crystal, symmetry, method, share of the lattice thermal conductivity that is tunnelling between modes at 300 K by the Boltzmann equation in r2SCAN [%], ratio of the best direction's lattice thermal conductivity to the worst's at 300 K by the Boltzmann equation in r2SCAN, lattice thermal conductivity in its worst direction at 300 K by the Boltzmann equation in r2SCAN [W/(m K)], "mean width of the phonons, as a share of their frequency, at 300 K by the Boltzmann equation in r2SCAN [%]", mean lattice thermal conductivity at 300 K by the Boltzmann equation in r2SCAN [W/(m K)]
ordered Hg0.5Zn0.5S, R3m, Boltzmann equation in r²SCAN+rVV10, 7.40, 2.07, 0.88, 5.52, 1.51
ordered Ga0.5Al0.5Sb, R3m, Boltzmann equation in r²SCAN+rVV10, 0.00, 1.08, 38.12, 0.40, 40.16